Computed values

Compound; Symmetry; Case; Method; Remark; Result
solid Mg(C8H21N2Si)2 (C8H21N2Si has SMILES CN(C)CCC[N-][Si](C)(C)C); -; molecular crystal, space group P-1, 4 formula units per primitive cell; rev-vdW-DF2; -; "mean distance between bonded magnesium and nitrogen atoms 2.097 angstrom; shortest intermolecular H···H distance 2.15 angstrom; shortest intermolecular C···H distance 2.78 angstrom; shortest intermolecular C···C distance 3.45 angstrom"
vacuum-separated Hf0.5Zr0.5O2 (100) slab containing 6 cation layers and constructed from the monoclinic structure (space group P21/c); -; Hf and Zr in alternate planes, with 2 NH3 taken up on each face per 27 Å² cell; r²SCAN+rVV10; "not checked against measurements; sensitive to the arrangement of H; the k-mesh can miss a band edge"; E_vac − E_VBM averaged over both surfaces 4.51 eV
organosilica glass (SiCOH) with equimolar CH3 and Si (model composition Si22C22O33H66); -; reaction Si-O + NH3 → Si-NH2 + H-O of one molecule with one Si-O bond, at one 1.63 Å bond picked for a low transition state, with the attacked Si bonded to 3 O and 1 C, and the leaving O to 2 Si at an angle of 140° to the bond; r²SCAN on r²SCAN+rVV10 geometries; "the same calculation in r2SCAN+rVV10 missed its lab check on reaction energies; the glass is a bond-switching model"; ΔE_rxn (vs. free molecule + empty glass, negative = favourable) 0.50 eV
gas-phase reaction Y(OMe)3 + NH3 → Y(NH2)(OMe)2 + MeOH; -; -; transition-state theory on ωB97M(2)//ωB97M-V; "not checked against measurements; the saddle lies below the separated products; the reactants first form a complex; the barrier from the reactants' complex may be much higher"; "lg(k′/s⁻¹) at 200 °C and 100 Pa coreactant partial pressure, pseudo-first-order -2.0; lg(k′/s⁻¹) at 300 °C and 100 Pa coreactant partial pressure, pseudo-first-order -0.4; lg(k′/s⁻¹) at 400 °C and 100 Pa coreactant partial pressure, pseudo-first-order 0.7"
BMe3 adsorbed on Si(100)-(2×1), with one OH and one H on each dimer, and every OH on the same side of the row; -; coverage 0.85 per nm², intact; ωB97M-V//r²SCAN+rVV10; not checked against measurements; electronic adsorption energy ΔE_ads, exothermic negative -0.59 eV
rhombohedral IGZO (ZnInGaO4); R3m; point defect Sn(In), ordered model, charge +1, no free-carrier scattering, 1e20 defects/cm³; PBEsol (partly with r²SCAN force constants) + T-matrix and Boltzmann transport; "the same calculation in r2SCAN missed its lab check on dopants that give free carriers; the real, disordered material conducts heat much less well"; "mean phonon-defect scattering rate at 0.5 THz (mass perturbation only) 1.9e-05 ns⁻¹; mean phonon-defect scattering rate at 1 THz (mass perturbation only) 0.00031 ns⁻¹; mean phonon-defect scattering rate at 1.5 THz (mass perturbation only) 0.0019 ns⁻¹; mean phonon-defect scattering rate at 2 THz (mass perturbation only) 0.0068 ns⁻¹; mean phonon-defect scattering rate at 3 THz (mass perturbation only) 0.23 ns⁻¹; mean phonon-defect scattering rate at 4 THz (mass perturbation only) 0.15 ns⁻¹"
a-InGaZnO (In:Ga:Zn = 1:1:2); -; O atom (bonded to 3 In and 1 Zn at 1.98 to 2.30 Å), defect-free, quenched sample 4; r²SCAN with semicore states; "such values missed their lab check; a learned potential made the glass"; oxygen-17 quadrupolar coupling C_Q 3.35 MHz
displacement of 2 H2O from [Cd(H2O)7]²⁺(aq) by C3H4N2(aq) to form [Cd(C3H4N2)(H2O)5]²⁺(aq); -; ligand, in any protonation state: pyrazole; DLPNO-CCSD(T)/CBS//B3LYP-D4 plus ωB97M-V/SMD solvation with no outer waters; "the same calculation in ωB97M-V/SMD missed its lab check; the method's mean absolute error on like measurements is 9.5 log units"; binding constant expressed as log10 K at 25 °C 3.2